Q: What does r2SCAN give for one impact of a neutral 25 eV Ar atom on clean Si(100) (p(2×2), buckled dimers) (incident at 75° from the normal, on a line that passes 0.90 Å from Si at the top and 1.96 Å from Si 0.7 Å below the top, slab at 0 K) (remark: not checked against measurements; one trajectory, not a mean; too near zero to tell its sign)?
A: The lasting energy change (of the relaxed slab and whatever left it, at rest, over the untouched slab and the free projectile) is 0.26 eV.

Q: What does PBEsol on r2SCAN geometries give for one impact of a neutral 5 eV Cl atom on clean β-Si$_{3}$N$_{4}$ (0001) surface after reconstruction (at normal incidence, lateral offsets 1.78 Å from N (0.8 Å down from the top) and 0.46 Å from Si (1.9 Å down from the top), surface at 0 K) (remark: not checked against measurements; one trajectory, not a mean)?
A: The lasting energy change (of the relaxed slab holding the Cl and whatever left it, at rest, over the untouched slab and the free projectile) is -3.29 eV.

Task: estimate the r2SCAN+rVV10 on r2SCAN geometries result for one impact of a neutral 25 eV Ar atom on HCl-treated α-cristobalite SiO$_{2}$(101), 4.9 single silanols and 4.9 added HCl per nm² (normal incidence, impact parameter 1.69 Å to H (0.7 Å above the top) and 1.79 Å to O (at the top), slab at 0 K) (remark: not checked against measurements; a longer run might end differently; one trajectory, not a mean; too near zero to tell its sign).
Answer: lasting energy change (of the relaxed slab and whatever left it, at rest, over the untouched slab and the free projectile) 0.04 eV

Task: estimate the r2SCAN+rVV10 on r2SCAN geometries result for one impact of a neutral 25 eV Ar atom on bare (100) face of Si$_{0.5}$Ge$_{0.5}$ reconstructed into a p(2×2) pattern of tilted dimers (normal incidence, impact line 0.80 Å from a top Ge atom and 1.81 Å from another Ge atom 1.5 Å below the top, slab at 0 K) (remark: not checked against measurements; one trajectory, not a mean).
Answer: lasting energy change (of the relaxed slab and whatever left it, at rest, over the untouched slab and the free projectile) 1.64 eV